## a free-standing (111) film of 4 cation layers cut from non-polar orthorhombic (Pbcn) Hf0.5Zr0.5O2, indexed on a 4.9 × 5.7 × 5.2 Å cell, Hf and Zr in alternate planes, bare
PBEsol in Quantum ESPRESSO on r2SCAN+rVV10 geometries results
remark: not checked against measurements; it may have no barrier to the lower form; only metastable
surface formation energy (mean of both faces): 1.31 J/m²

## slab model of the tetragonal ZrO2 (001) surface (P42/nmc, free-standing, 6 cation layers), indexed with a = 3.6 Å, b = 3.6 Å, c = 5.2 Å, coverage of 2 HF per 26 Å² on each surface
r2SCAN on r2SCAN+rVV10 geometries results
remark: not checked against measurements; it may have no barrier to the lower form; only metastable
surface formation energy (mean of both faces, relative to the crystal and free HF at 0 K): -0.62 J/m²
energy measured from the monoclinic (P21/c) bulk and a reservoir of free HF at 0 K: -86.8 meV per cation
energy of adsorption on the initially bare film, per HF (negative when energetically favoured): -1.617 eV